Calculated properties

Within r2SCAN meta-GGA, Nb₂NiP [P2₁/m, #11] is found to have an imaginary dielectric function ε2 (interband only) at 0.5 eV of 45, an imaginary dielectric function ε2 (interband only) at 0.75 eV of 33, an imaginary dielectric function ε2 (interband only) at 1 eV of 32, an imaginary dielectric function ε2 (interband only) at 1.25 eV of 31, an imaginary dielectric function ε2 (interband only) at 1.5 eV of 30 and an imaginary dielectric function ε2 (interband only) at 2 eV of 23.

SrCaZn [P4/nmm, #129] was studied in r2SCAN meta-GGA, where its imaginary dielectric function ε2 (interband only) at 0.5 eV equals 59, its imaginary dielectric function ε2 (interband only) at 0.75 eV equals 28, its imaginary dielectric function ε2 (interband only) at 1 eV equals 18, its imaginary dielectric function ε2 (interband only) at 1.25 eV equals 17, its imaginary dielectric function ε2 (interband only) at 1.5 eV equals 16 and its imaginary dielectric function ε2 (interband only) at 2 eV equals 6.2.

Hf₂GeC MAX phase was studied in r2SCAN meta-GGA, where its imaginary dielectric function ε2 (interband only) at 0.5 eV equals 36, its imaginary dielectric function ε2 (interband only) at 0.75 eV equals 22, its imaginary dielectric function ε2 (interband only) at 1 eV equals 17, its imaginary dielectric function ε2 (interband only) at 1.25 eV equals 17, its imaginary dielectric function ε2 (interband only) at 1.5 eV equals 17 and its imaginary dielectric function ε2 (interband only) at 2 eV equals 20.

Within r2SCAN meta-GGA, Pd₃Se [Cmcm, #63] is found to have an imaginary dielectric function ε2 (interband only) at 0.5 eV of 84, an imaginary dielectric function ε2 (interband only) at 0.75 eV of 47, an imaginary dielectric function ε2 (interband only) at 1 eV of 39, an imaginary dielectric function ε2 (interband only) at 1.25 eV of 30, an imaginary dielectric function ε2 (interband only) at 1.5 eV of 22 and an imaginary dielectric function ε2 (interband only) at 2 eV of 20.

Within r2SCAN meta-GGA, Rh₅InAl₄ [P4/mmm, #123] is found to have an imaginary dielectric function ε2 (interband only) at 0.5 eV of 22, an imaginary dielectric function ε2 (interband only) at 0.75 eV of 25, an imaginary dielectric function ε2 (interband only) at 1 eV of 28, an imaginary dielectric function ε2 (interband only) at 1.25 eV of 26, an imaginary dielectric function ε2 (interband only) at 1.5 eV of 22 and an imaginary dielectric function ε2 (interband only) at 2 eV of 15.

Li2NiPdCd2In2 [P-4m2] was studied in r2SCAN meta-GGA, where its imaginary dielectric function ε2 (interband only) at 3 eV equals 13 and its imaginary dielectric function ε2 (interband only) at 5 eV equals 5.3.

Within r2SCAN meta-GGA, Ta₃AuC₂ [P6₃/mmc, #194] is found to have an imaginary dielectric function ε2 (interband only) at 0.5 eV of 92, an imaginary dielectric function ε2 (interband only) at 0.75 eV of 79, an imaginary dielectric function ε2 (interband only) at 1 eV of 36, an imaginary dielectric function ε2 (interband only) at 1.25 eV of 27, an imaginary dielectric function ε2 (interband only) at 1.5 eV of 29 and an imaginary dielectric function ε2 (interband only) at 2 eV of 27.

Within r2SCAN+rVV10, Ta₂PtSe₂S₄ [C2/m, #12] is found to have an imaginary dielectric function ε2 (interband only) at 0.5 eV of 3.9, an imaginary dielectric function ε2 (interband only) at 0.75 eV of 4.1, an imaginary dielectric function ε2 (interband only) at 1 eV of 2.9, an imaginary dielectric function ε2 (interband only) at 1.25 eV of 2.3, an imaginary dielectric function ε2 (interband only) at 1.5 eV of 3.8 and an imaginary dielectric function ε2 (interband only) at 2 eV of 4.2.

Within r2SCAN+rVV10, Sn₆P₂TeSe₃ [C2/m, #12] is found to have an imaginary dielectric function ε2 (interband only) at 3 eV of 19 and an imaginary dielectric function ε2 (interband only) at 5 eV of 4.2.

Within r2SCAN meta-GGA, YAu2Ga2 [P4/nmm] is found to have an imaginary dielectric function ε2 (interband only) at 3 eV of 11 and an imaginary dielectric function ε2 (interband only) at 5 eV of 6.8.

Y₂AsS [R-3m, #166] was studied in r2SCAN meta-GGA, where its imaginary dielectric function ε2 (interband only) at 0.5 eV equals 5.5, its imaginary dielectric function ε2 (interband only) at 0.75 eV equals 1.4, its imaginary dielectric function ε2 (interband only) at 1 eV equals 0.58, its imaginary dielectric function ε2 (interband only) at 1.25 eV equals 0.33, its imaginary dielectric function ε2 (interband only) at 1.5 eV equals 0.26 and its imaginary dielectric function ε2 (interband only) at 2 eV equals 0.99.

Within r2SCAN meta-GGA, AlTa₄S₈ [F-43m, #216] is found to have an imaginary dielectric function ε2 (interband only) at 0.5 eV of 4.3, an imaginary dielectric function ε2 (interband only) at 0.75 eV of 1.0, an imaginary dielectric function ε2 (interband only) at 1 eV of 4.3, an imaginary dielectric function ε2 (interband only) at 1.25 eV of 6.9, an imaginary dielectric function ε2 (interband only) at 1.5 eV of 1.5 and an imaginary dielectric function ε2 (interband only) at 2 eV of 3.7.